DFT results

Q: What does GGA-PBEsol give for Cu3Co5 (Fmm2) (-1.5% (010) biaxial strain, out-of-plane dimension fixed)?
A: The density of states within about 0.2 eV of the Fermi level is 0.956 states/eV per atom, the spin polarisation near the Fermi level is -66.25 %, the largest spin moment on one atom is 1.545 μB and the mean in-plane stress, positive in tension is -7.918 GPa.

Task: estimate the AM05 result for NiPtFeMn (Cmmm).
Answer: density of states within about 0.2 eV of the Fermi level 1.301 states/eV per atom, spin polarisation near the Fermi level 1.20 % and largest spin moment on one atom 2.999 μB

Q: What does GGA-PBE give for PdZrSi2 (Pmn21) (+2% strain along [001], no Poisson relaxation)?
A: The density of states within about 0.2 eV of the Fermi level is 0.287 states/eV per atom.

Q: What does PW91 give for VTiHfN3 (P3m1)?
A: The density of states within about 0.2 eV of the Fermi level is 0.517 states/eV per atom.

Q: What does GGA-PBEsol give for AlGa3N3P (P3m1) (+4.5% [0001]/[1-100] shear strain)?
A: The density of states within about 0.2 eV of the Fermi level is 0.060 states/eV per atom, the energy relative to the unstrained cell is 4.980 meV/atom and the shear stress is 2.659 GPa.

Task: estimate the GGA-PBEsol result for CoNi2Cu (C2/m) (-2% biaxial strain in the (001) plane).
Answer: density of states within about 0.2 eV of the Fermi level 1.053 states/eV per atom, mean Fermi velocity 2.594 10⁵ m/s, spin polarisation near the Fermi level -67.42 %, largest spin moment on one atom 1.646 μB, energy relative to the unstrained cell 9.651 meV/atom and mean in-plane stress, positive in tension -7.382 GPa

Task: estimate the GGA-PBE result for VCuKN2 (P-4m2) (uniaxial [110] strain of -2%).
Answer: density of states within about 0.2 eV of the Fermi level 0.344 states/eV per atom, spin polarisation near the Fermi level 47.90 % and largest spin moment on one atom 0.853 μB

Q: What does GGA-PBE give for Na6SiTe (P-6m2)?
A: The density of states within about 0.2 eV of the Fermi level is 0.228 states/eV per atom.

Q: What does r²SCAN give for Nb3Mg (Fm-3m)?
A: The density of states within about 0.2 eV of the Fermi level is 1.013 states/eV per atom.

Q: What does GGA-PBEsol give for Zn3PSb (Pmm2) (under biaxial strain of -1.2% in the (001) plane)?
A: The density of states within about 0.2 eV of the Fermi level is 0.183 states/eV per atom and the mean in-plane stress, positive in tension is -1.250 GPa.

Task: estimate the GGA-PBEsol result for AuInS2 (P3m1).
Answer: density of states within about 0.2 eV of the Fermi level 0.189 states/eV per atom and mean Fermi velocity 3.839 10⁵ m/s

Task: estimate the GGA-PBE result for HfReS2Se2 (P-6m2) (+1.2% biaxial strain in the (0001) plane).
Answer: density of states within about 0.2 eV of the Fermi level 0.406 states/eV per atom

Task: estimate the GGA-PBEsol result for CrTiHf2N4 (P2/m) (+3% (100) biaxial strain, out-of-plane dimension fixed).
Answer: density of states within about 0.2 eV of the Fermi level 0.536 states/eV per atom, spin polarisation near the Fermi level 8.91 % and largest spin moment on one atom 1.828 μB

Task: estimate the GGA-PBE result for ZrSi (P63/mmc) (under biaxial strain of +0.8% in the (0001) plane) (remark: doubtful: the k-mesh, or the interpolation on it, may be too coarse).
Answer: density of states within about 0.2 eV of the Fermi level 0.350 states/eV per atom and mean Fermi velocity 4.120 10⁵ m/s

Task: estimate the r²SCAN result for ordered HfSi0.5Ge0.5 (C2/m).
Answer: density of states within about 0.2 eV of the Fermi level 0.371 states/eV per atom and mean Fermi velocity 5.579 10⁵ m/s

Task: estimate the r²SCAN result for Cd2PCl (R-3m).
Answer: density of states within about 0.2 eV of the Fermi level 0.131 states/eV per atom

Task: estimate the GGA-PBE result for Hg2AsBr (R-3m).
Answer: density of states within about 0.2 eV of the Fermi level 0.356 states/eV per atom and mean Fermi velocity 6.124 10⁵ m/s

Q: What does r²SCAN give for MnPtCoPd (P4mm) (remark: not the ground state)?
A: The density of states within about 0.2 eV of the Fermi level is 0.647 states/eV per atom, the mean Fermi velocity is 3.757 10⁵ m/s, the spin polarisation near the Fermi level is -56.02 % and the largest spin moment on one atom is 3.974 μB.

Q: What does GGA-PBEsol give for ZrN (P63/mmc) (under biaxial strain of -1.5% in the (11-20) plane)?
A: The density of states within about 0.2 eV of the Fermi level is 0.247 states/eV per atom, the energy relative to the unstrained cell is 9.892 meV/atom and the mean in-plane stress, positive in tension is -9.045 GPa.

Q: What does GGA-PBE give for AlHf (P4/mmm)?
A: The density of states within about 0.2 eV of the Fermi level is 0.738 states/eV per atom, the mean Fermi velocity is 5.140 10⁵ m/s, the shear modulus (Hill average) is 62.38 GPa, the Young's modulus (Hill average) is 157.7 GPa, the elastic constant C11 is 185.7 GPa and the elastic constant C12 is 74.35 GPa.

Q: What does LDA give for NiPtSi (I-4m2) (keeping the PtPdSi lattice)?
A: The density of states within about 0.2 eV of the Fermi level is 0.560 states/eV per atom, the mean Fermi velocity is 5.486 10⁵ m/s and the largest spin moment on one atom is 0.000 μB.

Task: estimate the GGA-PBEsol result for bcc In.
Answer: density of states within about 0.2 eV of the Fermi level 0.454 states/eV per atom and mean Fermi velocity 15.37 10⁵ m/s

Q: What does BLYP give for Al2ZnSrAs (P3m1)?
A: The density of states within about 0.2 eV of the Fermi level is 0.275 states/eV per atom.

Q: What does BLYP give for MoCuKN2 (P-4m2) (uniaxial [100] strain of -0.5%)?
A: The density of states within about 0.2 eV of the Fermi level is 0.570 states/eV per atom.